Calculated properties

AgHg3SbO6 (R-3c)
functional: r2SCAN
electron DOS effective mass: 0.72 m_e
Nc at 300 K: 1.5e+19 per cm³
energy offset of the second conduction band from the first: 2.31 eV
hole effective mass mh*: 2.6 m_e
m*_DOS,h: 5.3 m_e
effective density of states at the valence band edge at 300 K: 3.1e+20 per cm³

MgCdS2 (Pmn21, orthorhombic)
functional: r2SCAN shifted to the HSE06 gap
refractive index along the a axis at 589 nm: 2.30
refractive index at 589 nm for light polarized along b: 2.40
index of refraction along c at a wavelength of 589 nm: 2.40

CsCl-type ruthenium aluminide
functional: r2SCAN
g(EF): 0.77 per eV per atom

BaAu2As2 (C2/m, monoclinic)
functional: r2SCAN
ε2 at 3 eV excluding the intraband (Drude) term: 14
ε2 at 5 eV excluding the intraband (Drude) term: 6.8

RhPd5 (Cmmm, orthorhombic)
functional: r2SCAN
ε′(633 nm): -18
imaginary permittivity ε″ at 633 nm: 22

La2Rh3AuGe4 (P-4m2, tetragonal)
functional: r2SCAN
volume per atom: 19.2 A^3/atom

PrY3S6 (P21/m, monoclinic)
functional: r2SCAN
single-crystal elastic constant C11: 126 GPa
single-crystal elastic constant C12: 38.0 GPa
single-crystal elastic constant C13: 55.3 GPa
single-crystal elastic constant C22: 133 GPa
single-crystal elastic constant C23: 51.2 GPa
single-crystal elastic constant C33: 137 GPa

Mg5In6Bi (Immm)
functional: r2SCAN
computed electronic band gap Eg with SOC included: 0.00 eV

Ta12V (R-3m)
functional: r2SCAN
Ta 5d partial density of states at the Fermi level per eV per Ta atom: 0.60
V 3d partial density of states at the Fermi level per eV per V atom: 0.96

V8Mo4Cr (C2/m, monoclinic)
functional: r2SCAN
g(EF): 1.03 per eV per atom

Sc2Rh2Ga3 (C2/m)
functional: r2SCAN
volume-normalized absorption cross section of a small nanosphere in water (400–700 nm): 16 μm²/μm³
volume-normalized absorption cross section of a small nanosphere in water (700–1350 nm): 5.7 μm²/μm³

Sr2AgSn6 (Amm2)
functional: r2SCAN
single-crystal elastic constant C11: 68.4 GPa
single-crystal elastic constant C12: 28.1 GPa
single-crystal elastic constant C13: 22.6 GPa
single-crystal elastic constant C22: 83.7 GPa
single-crystal elastic constant C23: 26.8 GPa
single-crystal elastic constant C33: 79.4 GPa

CrAl4 (I4/m, tetragonal)
functional: r2SCAN
ρλ figure of merit along the worst transport axis: 16.5 ×10⁻¹⁶ Ω m²

CsMgUBr6 (P-31c, trigonal)
functional: r2SCAN+U
mean energy of the filled bromine 4p states measured from the valence band edge: -3.33 eV

ErPtIn (P-62m, hexagonal)
functional: r2SCAN
In 5p electron count per atom (filled states): 2.2
occupied In 5p band center relative to the Fermi level: -2.85 eV

Rb2Sn(OH)6 (rubidium hexahydroxostannate) (R-3, rhombohedral)
functional: r2SCAN
magnitude of the H quadrupole coupling constant: 0.265 MHz
frequency of the uppermost H NQR line: 0.201 MHz

Co5Ni4 (I4/mmm)
functional: r2SCAN
volume dependence of the magnetic moment, ∂ln m/∂ln V: 0.43
B: 224 GPa

Lu4Ir7Ge6 (Im-3m, cubic)
functional: r2SCAN
formation energy per atom: -0.94 eV/atom

La2GeO2S3 (Pnma, orthorhombic)
functional: r2SCAN
ΔE(VB1–VB2): 0.00 eV

CaLa4Al2 (R-3m, rhombohedral)
functional: r2SCAN
ε2 at 3 eV excluding the intraband (Drude) term: 9.6
ε2 at 5 eV excluding the intraband (Drude) term: 5.2

C12H16Cd5Cl2N28O2 (P-1)
functional: r2SCAN+rVV10
volume per atom: 11.9 A^3/atom

In5Te (Cmmm, orthorhombic)
functional: r2SCAN
intensity reflection coefficient at 450 nm: 77 %
intensity reflection coefficient at 550 nm: 78 %
intensity reflection coefficient at 633 nm: 77 %
intensity reflection coefficient at 650 nm: 77 %

La2MnTiS6 (P21/c, monoclinic)
functional: r2SCAN
E(VB) − E(VB−1) in the spin channel of the valence-band maximum: 0.01 eV

Ca2Zn6Al (P-3m1, trigonal)
functional: r2SCAN
Ca 3d partial density of states at the Fermi level per eV per Ca atom: 0.48
Zn 3d partial density of states at the Fermi level per eV per Zn atom: 0.008
Al 3p partial density of states at the Fermi level per eV per Al atom: 0.47